Crystal & System & Functional & Remark & Result \\
\hline
the aqueous cleavage of the Zn-O bond of Zn(OH)(H2O)2-OSn(OH)3 (a cluster model of an oxide of In, Ga, Zn or Sn, such as IGZO or ITO) by OH⁻ & 3 further explicit waters, etchant at 1 mol/L, hydrolysis & B3LYP-D4/C-PCM & this method missed its lab check; the metal has fewer neighbors than in many solids, so may react far more easily than its film; the metal may hold too few waters; ωB97M-V's barriers on metals are below measured ones; forms with a further bridge, which can be much lower, were left out & Gibbs energy rise at 25 °C (between the two points that set ωB97M-V's barrier) 45.8 kJ/mol \\
amorphous Ta2O5 & one He atom, at one cell's bottleneck, in a ring of 6 Ta and 6 O atoms, centred 1.73 Å from the nearest atom of the undisturbed glass, closest contact He to O 2.09 Å, at the transition state & r²SCAN+rVV10 & a learned potential made the glass & Bader charge of He -0.03 e; largest displacement of an atom of the glass 0.37 Å; strain energy of the glass 0.26 eV \\
tetragonal PbTiO$_{3}$ & point defect W$_{Ti}$ & DD-RSH-CAM & spin-orbit coupling matters here, and is left out; less sure for a partly filled d or f shell & transition level below conduction band (+1/0) 0.38 eV \\
anatase-type TiO$_{2}$ with Ti-site co-doping by 3 Ta and 1 Li per 16 formula units & stress-free Pmm2 phase, lowest-energy configuration sampled, parent anatase axes ordered a ≤ b & GGA-PBEsol & not checked against measurements & lattice constant a 3.792 Å; lattice constant b 3.820 Å; lattice constant c 9.613 Å; volume per formula unit 34.81 Å³ \\
(K, Ta) co-doped Ruddlesden-Popper Sr$_{4}$Ti$_{3}$O$_{10}$ (2 K on Sr sites and 2 Ta on Ti sites per 2 formula units) & lowest-energy arrangement found, stress-free, space group C2, axes of the ideal Ruddlesden-Popper cell with a ≤ b, single domain at 0 K, clamped strain & LDA & the same calculation in r2SCAN+rVV10 missed its lab check; the Ruddlesden-Popper cell can't hold tilts that may lower it; the cell is polar, so this may be a frozen ferroelectric's response & lowest principal static permittivity 19.4; middle principal static permittivity 108; highest principal static permittivity 111 \\
cubic BP & point defect Rh$_{B}$ & HSE & not converged with the cell's size; unreliable, as a larger cell changes the relaxation energy greatly & relaxation energy (electron capture at charge +1) 0.35 eV; mean phonon energy (electron capture at charge +1) 42 meV \\
Cu on Si's site near the interface of pseudomorphic Si0.75Ge0.25 on Si(001) & 2.0 Å into the Si from interface 1, at a site bonded to 4 Si, Fermi level at the VBM of Si0.75Ge0.25, against fcc Cu and Si & HISS & one site in one model; a hybrid's energy for a metal is a doubtful reference; not checked against measurements & formation energy (charge +1) 3.17 eV; formation energy (charge 0) 3.08 eV; formation energy (charge -1) 3.45 eV; formation energy (charge -2) 4.27 eV; formation energy (charge -3) 5.60 eV \\
a-In-Zn-O (cation ratio In:Zn = 2:1) & In atom (bonded to 6 O; to 5 O without the defect; 2.76 Å from the defect) at interstitial H (charge -1; as a hydroxyl; nearest metals In at 2.6 Å, In at 2.8 Å, In at 2.8 Å, In at 2.8 Å and In at 3.2 Å) & HSE06 on r²SCAN geometries & such values missed their lab check, which had only other elements; a learned potential made the glass; it may ionize in a larger cell; metals trap two of the electrons, and in HSE06 such forms are almost never as stable as charge +1; includes a lasting rearrangement of the glass; the sign means little, as η is near 1 & quadrupole coupling C_Q of ¹¹⁵In -118 MHz \\